{"compound": "CdHg2", "space_group": "I4/mmm", "system": "r2SCAN-optimized geometry", "method": "r2SCAN + spin-orbit coupling + Boltzmann transport with a constant relaxation time", "remark": "the same calculation in r2SCAN missed its lab check on Hall coefficients for a constant mean free path; the lattice has imaginary phonons at 295 K in one or more functionals; the mean Hall coefficient's sign depends on the scattering that is assumed", "low-field ordinary Hall constant at 295 K for a field applied along the a direction (positive if hole-like) [×10⁻¹⁰ m³/C]": -0.240, "ordinary Hall coefficient R_0 in the low-field limit (T = 295 K, H ∥ c, negative for electrons) [×10⁻¹⁰ m³/C]": -0.017, "direction-averaged ordinary low-field Hall coefficient R_H at 295 K (negative for electrons) [×10⁻¹⁰ m³/C]": -0.165}
{"compound": "Au2Ca", "space_group": "Imma", "system": "r2SCAN-relaxed structure, a < b < c", "method": "PBEsol + Boltzmann transport with a constant relaxation time", "remark": "the same calculation in r2SCAN missed its lab check on Hall coefficients for a constant mean free path", "low-field ordinary Hall constant at 295 K for a field applied along the a direction (positive if hole-like) [×10⁻¹⁰ m³/C]": -4.22, "weak-field ordinary Hall coefficient at 295 K with the magnetic field along the b axis [×10⁻¹⁰ m³/C]": -1.61, "ordinary Hall coefficient R_0 in the low-field limit (T = 295 K, H ∥ c, negative for electrons) [×10⁻¹⁰ m³/C]": -2.27, "direction-averaged ordinary low-field Hall coefficient R_H at 295 K (negative for electrons) [×10⁻¹⁰ m³/C]": -2.70}
{"compound": "hcp Ca", "space_group": "P6_3/mmc", "system": "r2SCAN-optimized geometry", "method": "LAK + Boltzmann transport with a constant mean free path", "remark": "the same calculation in r2SCAN missed its lab check; the mean Hall coefficient's sign depends on the scattering that is assumed", "low-field ordinary Hall constant at 295 K for a field applied along the a direction (positive if hole-like) [×10⁻¹⁰ m³/C]": -0.316, "ordinary Hall coefficient R_0 in the low-field limit (T = 295 K, H ∥ c, negative for electrons) [×10⁻¹⁰ m³/C]": -0.397, "direction-averaged ordinary low-field Hall coefficient R_H at 295 K (negative for electrons) [×10⁻¹⁰ m³/C]": -0.343}
{"compound": "orthorhombic CuSe2", "system": "r²SCAN geometry, c < a < b setting", "method": "LAK + Boltzmann transport with a constant relaxation time", "remark": "the same calculation in r2SCAN missed its lab check on Hall coefficients for a constant mean free path", "low-field ordinary Hall constant at 295 K for a field applied along the a direction (positive if hole-like) [×10⁻¹⁰ m³/C]": 1.54, "weak-field ordinary Hall coefficient at 295 K with the magnetic field along the b axis [×10⁻¹⁰ m³/C]": 2.56, "ordinary Hall coefficient R_0 in the low-field limit (T = 295 K, H ∥ c, negative for electrons) [×10⁻¹⁰ m³/C]": 3.62, "direction-averaged ordinary low-field Hall coefficient R_H at 295 K (negative for electrons) [×10⁻¹⁰ m³/C]": 2.58}
{"compound": "GeHfIr", "space_group": "Pnma", "system": "crystal structure from r2SCAN, cell edges b, a, c in order of increasing length", "method": "HSE06 + Boltzmann transport with a constant relaxation time", "remark": "the same calculation in r2SCAN missed its lab check on Hall coefficients for a constant mean free path; the mean Hall coefficient's sign depends on the scattering that is assumed", "low-field ordinary Hall constant at 295 K for a field applied along the a direction (positive if hole-like) [×10⁻¹⁰ m³/C]": 0.335, "weak-field ordinary Hall coefficient at 295 K with the magnetic field along the b axis [×10⁻¹⁰ m³/C]": 0.678, "ordinary Hall coefficient R_0 in the low-field limit (T = 295 K, H ∥ c, negative for electrons) [×10⁻¹⁰ m³/C]": -0.082, "direction-averaged ordinary low-field Hall coefficient R_H at 295 K (negative for electrons) [×10⁻¹⁰ m³/C]": 0.310}
{"compound": "Pd8In2Se", "space_group": "P4/mmm", "system": "r2SCAN structure", "method": "r2SCAN + Boltzmann transport with a constant relaxation time", "remark": "this method missed its lab check on Hall coefficients for a constant mean free path", "low-field ordinary Hall constant at 295 K for a field applied along the a direction (positive if hole-like) [×10⁻¹⁰ m³/C]": 1.00, "ordinary Hall coefficient R_0 in the low-field limit (T = 295 K, H ∥ c, negative for electrons) [×10⁻¹⁰ m³/C]": 3.41, "direction-averaged ordinary low-field Hall coefficient R_H at 295 K (negative for electrons) [×10⁻¹⁰ m³/C]": 1.81}
{"compound": "CaPt5", "space_group": "P6/mmm", "system": "r2SCAN-optimized geometry", "method": "HSE06 + Boltzmann transport with a constant mean free path", "remark": "the same calculation in r2SCAN missed its lab check; the mean Hall coefficient's sign depends on the scattering that is assumed", "low-field ordinary Hall constant at 295 K for a field applied along the a direction (positive if hole-like) [×10⁻¹⁰ m³/C]": -2.50, "ordinary Hall coefficient R_0 in the low-field limit (T = 295 K, H ∥ c, negative for electrons) [×10⁻¹⁰ m³/C]": -0.685, "direction-averaged ordinary low-field Hall coefficient R_H at 295 K (negative for electrons) [×10⁻¹⁰ m³/C]": -1.89}
{"compound": "Ga3Ta5", "space_group": "I4/mcm", "system": "r2SCAN-optimized geometry", "method": "r2SCAN + spin-orbit coupling + Boltzmann transport with a constant relaxation time", "remark": "the same calculation in r2SCAN missed its lab check on Hall coefficients for a constant mean free path; so anisotropic that a polycrystal's value can lie far from the mean", "low-field ordinary Hall constant at 295 K for a field applied along the a direction (positive if hole-like) [×10⁻¹⁰ m³/C]": 8.42, "ordinary Hall coefficient R_0 in the low-field limit (T = 295 K, H ∥ c, negative for electrons) [×10⁻¹⁰ m³/C]": 5.72, "direction-averaged ordinary low-field Hall coefficient R_H at 295 K (negative for electrons) [×10⁻¹⁰ m³/C]": 7.52}
{"compound": "Al3Ir", "space_group": "P6_3/mmc", "system": "r2SCAN-optimized geometry", "method": "PBEsol + Boltzmann transport with a constant mean free path", "remark": "the same calculation in r2SCAN missed its lab check; a component's sign depends on the scattering that is assumed", "low-field ordinary Hall constant at 295 K for a field applied along the a direction (positive if hole-like) [×10⁻¹⁰ m³/C]": -1.14, "ordinary Hall coefficient R_0 in the low-field limit (T = 295 K, H ∥ c, negative for electrons) [×10⁻¹⁰ m³/C]": 11.9, "direction-averaged ordinary low-field Hall coefficient R_H at 295 K (negative for electrons) [×10⁻¹⁰ m³/C]": 3.19}
{"compound": "Ca2GaPd2", "space_group": "C2/c", "system": "r2SCAN-relaxed structure, b < c < a", "method": "PBEsol + Boltzmann transport with a constant mean free path", "remark": "the same calculation in r2SCAN missed its lab check; the mean Hall coefficient's sign depends on the scattering that is assumed; so anisotropic that a polycrystal's value can lie far from the mean", "direction-averaged ordinary low-field Hall coefficient R_H at 295 K (negative for electrons) [×10⁻¹⁰ m³/C]": 1.79}
{"compound": "CsCl-type PdSc", "system": "r2SCAN-optimized geometry", "method": "LAK + Boltzmann transport with a constant mean free path", "remark": "the same calculation in r2SCAN missed its lab check", "ordinary Hall coefficient for ω_cτ ≪ 1 at 295 K (R_H < 0 for electrons) [×10⁻¹⁰ m³/C]": -0.400}
{"compound": "GePt3", "space_group": "I4/mcm", "system": "r2SCAN-optimized geometry", "method": "PBEsol + Boltzmann transport with a constant relaxation time", "remark": "the same calculation in r2SCAN missed its lab check on Hall coefficients for a constant mean free path; the lattice has imaginary phonons at 295 K in one or more functionals", "low-field ordinary Hall constant at 295 K for a field applied along the a direction (positive if hole-like) [×10⁻¹⁰ m³/C]": 4.62, "ordinary Hall coefficient R_0 in the low-field limit (T = 295 K, H ∥ c, negative for electrons) [×10⁻¹⁰ m³/C]": -25.3, "direction-averaged ordinary low-field Hall coefficient R_H at 295 K (negative for electrons) [×10⁻¹⁰ m³/C]": -5.35}